* Cu1 Zn5 Zr1(0 0 1) surface (P4/mmm): r2SCAN γ_surf 1.39 J m⁻²
* Br16 Ge5 Mn3(0 0 1) surface (Cm): r2SCAN γ_surf 0.08 J m⁻²